## Ti<sub>2</sub>WAl (Fm-3m, No. 225)
PET-OMAD-S (machine-learned potential) results
ΔE<sub>f</sub>: -0.23 eV atom⁻¹

## Ga<sub>6</sub>P<sub>3</sub>As<sub>2</sub>Sb (P3m1, No. 156)
hybrid DFT (HSE06) results
remark: doubtful: it includes the strain energy of another functional's geometry
ΔE<sub>f</sub>: -0.40 eV atom⁻¹

## CaCuSi2 (P63/mmc)
SOGGA results
ΔE<sub>f</sub>: -0.33 eV atom⁻¹

## GdSnN (P4/nmm, No. 129)
hybrid DFT (HSE06) results
ΔE<sub>f</sub>: -0.63 eV atom⁻¹

## Au<sub>2</sub>GeO<sub>3</sub> (Cc, No. 9)
DFT-LDA results
remark: doubtful: it includes the strain energy of another functional's geometry
ΔE<sub>f</sub>: -0.74 eV atom⁻¹

## BaCl<sub>2</sub> (P-62m, No. 189)
DFT (PBEsol) results
ΔE<sub>f</sub>: -2.65 eV atom⁻¹
experiment: BaCl2 (Pnma): formation enthalpy = -858.6 kJ/mol

## ordered Rb<sub>0.5</sub>Na<sub>0.5</sub>SbS<sub>2</sub> (C2, No. 5)
DFT-LDA results
remark: doubtful: it includes the strain energy of another functional's geometry
ΔE<sub>f</sub>: -0.73 eV atom⁻¹

## RbCoSe<sub>2</sub> (I-4m2, No. 119)
SevenNet-0 (machine-learned potential) results
ΔE<sub>f</sub>: -0.48 eV atom⁻¹